compound, symmetry, system, functional, remark, result
β-trisilicon tetranitride, P63/m, "substitutional Tc on the Si site (Tc_{Si}), overall spin moment 3 μB when the defect charge is -4, 2 μB when it is -5", DD-r2SCAN, one charge is never the lowest (negative U); an unsure charge correction; such values missed their lab check, free-to-bound emission linewidth at 0 K (electron capture in charge state -4) 0.51 eV; free-to-bound emission linewidth at 0 K (hole capture in charge state -5) 0.52 eV
bixbyite yttrium(III) oxide, -, "Ca-Ge pair (Ca_{Y}–Ge_{Y}), most stable geometry for each charge state", DD-r2SCAN, not checked against measurements, "relaxation volume ΔV_rel of the +1 charge state, Fermi energy at the valence band edge -6.5 Å3; relaxation volume of the defect with charge +1, electron chemical potential at the CBM -1.9 Å3"
In-Ga-O in the amorphous phase (In:Ga at. ratio 1:2), -, "24 In atoms, defect-free, melt-quenched sample 8", r2SCAN meta-GGA, not checked against measurements; a learned potential made the glass, σ of the initial-state In 1s CLS over atoms 0.32 eV; lowest In 1s binding energy relative to the mean over In atoms (initial state) -0.49 eV; largest upward shift of the In 1s core-level binding energy from its site-averaged value (initial-state model) 0.58 eV
rutile tin(IV) oxide, -, "substitutional Rh on the Sn site (Rh_{Sn}), charge 0, spin 1/2, about D2h symmetry, nucleus: Sn with 6 O at 2.06 to 2.07 Å, 3.18 Å from the atom with the most spin, mean of 2 alike", HSE06 hybrid DFT, the isotropic part lacks core polarization, tin-119 hyperfine tensor eigenvalue with the smallest absolute value 33.2 MHz; intermediate-magnitude principal value of the ¹¹⁹Sn hyperfine tensor 34.7 MHz; largest-magnitude ¹¹⁹Sn A-tensor principal component 35.7 MHz
Zn on 1L 1T-PtSe2 (one adsorbed atom), -, -, DFT (PBEsol), the same calculation in r2SCAN+rVV10 missed its lab check on barriers, lowest hopping diffusion barrier 0.142 eV
zinc-blende aluminum monophosphide, F-43m, substitutional Gd on the Al site (Gd_{Al}), HSE06 hybrid DFT, a charge may not be stable, highest stable charge state 2 e
"Si(100)-(2×1), with one H on each dimer atom", -, "etch step (*Si)2(*SiH)SiH + H2O(g) + H2O(g) → (*Si)2SiH(OH) + *SiH2 + H2O(g) (H2O breaking the Si-Si dimer bond, with a second H2O as the proton's relay), 1.18 nm² cell", r2SCAN+rVV10, not checked against measurements, "pre-reaction coadsorption energy of both molecules, negative when bound -0.66 eV"
reaction Mo(acac)3* + O* → Mo(CH3C(O)CC(CH3)O)(acac)2* + OH* on Mo(110) precovered with 6.8 O per nm², -, "1.75 nm² cell, acac: acetylacetonate", RPBE//rev-vdW-DF2, "close to its periodic image, so may depend on the cell's size", activation barrier with respect to the separately adsorbed reactants 1.95 eV
amorphous oxide with a metal composition of In:Ga:Zn = 2:3:1, -, "O atom (bonded to 2 In and 2 Ga; 3.49 Å from the defect) at an O vacancy holding one H (charge +1; as H on metal; the missing O was bonded to 1 In, 1 Ga and 2 Zn; nearest metals Zn at 1.9 Å, Zn at 2.0 Å, Ga at 2.1 Å, In at 2.4 Å and In at 3.3 Å)", r2SCAN meta-GGA, "not checked against measurements; a learned potential made the glass; without the cell's charged background, about 0.2 eV higher per unit of positive charge; with the core hole its sign may differ", initial-state O 1s core-level binding energy shift relative to the O average in the defect-free film 0.01 eV; initial-state O 1s core-level shift (CLS) from the same atom's binding energy in the pristine structure -0.01 eV
gas-phase dissociation ZnCl2(NCMe) → ZnCl(NCMe) + Cl, -, NCMe: acetonitrile, CCSD(T)//ωB97X-D3(BJ), not checked against measurements, 0 K bond dissociation energy 4.68 eV
hexagonal lanthanum(III) oxide, P-3m1, "substitutional Sb on the La site (Sb_{La}), charge +1, spin 1/2, about C3v symmetry, nucleus: O with 1 Sb at 1.99 Å and 3 La at 2.53 to 2.66 Å, 1.99 Å from the atom with the most spin, mean of 3 alike", r2SCAN on HSE06 geometries, this charge is never the stable one, eQV_zz/h at the ¹⁷O nucleus -5.49 MHz; N↑ − N↓ in the atom's Voronoi cell 0.155 electrons
monoclinic zirconium oxide, -, "Nb-Si pair (Nb_{Zr}–Si_{Zr}), net charge +1 e", r2SCAN meta-GGA, such values missed their lab check, initial-state ΔBE(O 1s) vs. defect-free crystal (single atom at r = 2.8 Å from defect center) 0.23 eV; initial-state ΔBE(O 1s) vs. defect-free crystal (single atom at r = 3.1 Å from defect center) 0.36 eV; initial-state ΔBE(O 1s) vs. defect-free crystal (single atom at r = 3.3 Å from defect center) -0.28 eV; initial-state ΔBE(O 1s) vs. defect-free crystal (single atom at r = 3.6 Å from defect center) 0.62 eV; initial-state ΔBE(O 1s) vs. defect-free crystal (single atom at r = 3.7 Å from defect center) 0.07 eV; initial-state ΔBE(O 1s) vs. defect-free crystal (single atom at r = 3.8 Å from defect center) 0.43 eV
zinc-blende gallium monoarsenide, F-43m, "W at an interstitial site (W_{i}), charge +2, spin 1, about C3v symmetry, nucleus: As with 4 Ga at 2.38 to 2.47 Å, 5.07 Å from the atom with the most spin, mean of 3 alike", r2SCAN on HSE06 geometries, -, ⁷⁵As nuclear quadrupole coupling constant 58.6 MHz; N↑ − N↓ in the atom's Voronoi cell 0.020 electrons
bare amorphous InGaZnO4, -, "Cl atom (bonded to Ta, and to Zn of the surface) of intact adsorbed TaCl5, coverage 0.86 per nm²", PBEsol ΔSCF on r2SCAN+rVV10 geometries, "not checked against measurements; one small patch, and a learned potential made the glass; partly dissociated, with a bond stretched by over 18%; a bond of the surface opens", "core-level Cl 2p3/2 binding-energy shift relative to Cl bonded to Ta in gaseous TaCl5, a mean over 5 such atoms -1.02 eV"
a free-standing (001) film of 6 cation layers cut from α-PbO2-type (Pbcn) GeO2, -, "indexed on a 4.3 × 5.3 × 4.8 Å cell, 2×1 cell, with 2 H2O taken up on each face per 46 Å² cell", r2SCAN+rVV10, not checked against measurements, mean nearest-neighbor cation–anion distance in cation layer 1 from the surface (two-face average) 1.881 Å; mean nearest-neighbor cation–anion distance in cation layer 2 from the surface (two-face average) 1.887 Å; mean nearest-neighbor cation–anion distance in cation layer 3 from the surface (two-face average) 1.892 Å
bare (111)-oriented aluminum surface, -, "surface Al atom (bonded to H and 9 Al; 0.2 Å above the adsorbate-free surface's top heavy atom) beside the adsorbed product of the step NH3 → NH2* + H* (NH3 dissociates at a bond to H), adsorbate coverage of 0.91 per nm²", PBEsol ΔSCF on r2SCAN+rVV10 geometries, "its lab check passed, but had no case like this; the product may have lower forms", "E_B(Al 2p3/2) (E_F = 0, calibrated to one experimental line) 72.48 eV; Al 2p3/2 BE shift from the substrate signal -0.16 eV"
beta-Ga2O3, C2/m, "Be on Ga's site next to interstitial Li, charge +1, spin 1/2, on the Ga site with 4 O at a mean 1.84 Å, about Cs symmetry, nucleus: Ga with 5 O at 1.82 to 1.99 Å and 1 Li at 2.36 Å, 2.35 Å from the atom with the most spin", PBEsol on HSE06 geometries, -, ⁶⁹Ga quadrupole coupling constant 5.55 MHz; N↑ − N↓ in the atom's Voronoi cell 0.000 electrons
amorphous SiOCN with 11% H (modelled as Si40O40N18C10H14), -, "reaction Si-N + CH3OH → Si-OCH3 + H-N of one molecule with one Si-N bond, lowest found in a search over such bonds", rev-vdW-DF2 on r2SCAN+rVV10 geometries, the same calculation in r2SCAN+rVV10 missed its lab check on reaction energies; the glass is a bond-switching model, ΔE_r with respect to the isolated gas molecule and the empty glass host (exothermic if < 0) -1.23 eV
"Si nitride Si-N bond cleavage by H2F3⁻ (Si(OH)3-NHSi(OH)3 cluster, aqueous phase)", -, "3 additional explicit water molecules, 1 M etchant, associative mechanism", ωB97M-V/C-PCM//B3LYP-D4, this method missed its lab check; the change with temperature is unreliable; ωB97M-V's Si-N barriers are far below those from measured etch rates, decadic logarithm of the Eyring–Polanyi rate per bond in s⁻¹ at 80 °C with etchant at 1 mol dm⁻³ 5.0
Ca diffusing along the Σ11 (113)[1-10] STGB of fcc Rh, -, -, r2SCAN meta-GGA, this method missed its lab check, "activation energy for diffusion along [1-10] (including any defect formation energy) 2.59 eV; activation energy for diffusion along [33-2] (including any defect formation energy) 3.10 eV; activation energy difference relative to bulk diffusion, along the easiest direction -0.57 eV; effective boundary activation energy with segregation, Q_gb + E_seg, minus the bulk activation energy (lowest-Q direction) -1.23 eV"
H-terminated Si0.5Ge0.5(100)-(2×1) (one H per dimer atom) after addition of 3.3 HF per nm², -, "recoil ejection of SiHF from the surface, single trajectory, recoil energy 5.479 eV, whole SiHF group kicked along the outward surface normal, 2 Si–Ge bonds to the surface, group's Si atom 3.13 Å below the topmost atom, 1.22 nm² cell, 0 K", r2SCAN molecular dynamics, -, SiHF center-of-mass kinetic energy along the surface normal at 11.8 fs 4.59 eV; SiHF center-of-mass kinetic energy along the surface normal at 23.8 fs 3.13 eV; SiHF center-of-mass kinetic energy along the surface normal at 40.3 fs 1.61 eV; SiHF center-of-mass kinetic energy along the surface normal at 65.8 fs 0.57 eV; SiHF center-of-mass kinetic energy along the surface normal at 106.3 fs 0.32 eV; SiHF center-of-mass kinetic energy along the surface normal at 154.28 fs 0.21 eV
bulk solid phase of AlF3, R-3c, etch reaction AlF3(s) + 3 CF3COOH(g) → Al(CF3COO)3(g) + 3 HF(g), ωB97M-V//r2SCAN+rVV10, only r2SCAN+rVV10 has a lab check's verdict, energy change of the overall reaction per etched atom 3.21 eV
adsorbed cyclo-CCCH2CH2CH(O)CCHCH on the (100) surface of iridium, -, -, rev-vdW-DF2, -, net charge of the adsorbed species by Bader analysis -0.93 e; adsorption-induced work function shift Δφ for a surface area of 1.19 nm² per adsorbate -1.18 eV; highest harmonic vibrational frequency of the adsorbate 3062 cm^-1
ZrO2 in the polar orthorhombic (Pca2₁) phase with anion-site N (3.12%) and compensating vacancies on 1.56% of the O sites, -, "(001) film, in-plane strain -2% (biaxial), Zr32O61N2 cell, uniform P → −P path via the tetragonal structure", r2SCAN+rVV10, -, mean distance moved by the anions relative to the cations 0.562 Å; average effective charge carried by an anion during switching -2.06 e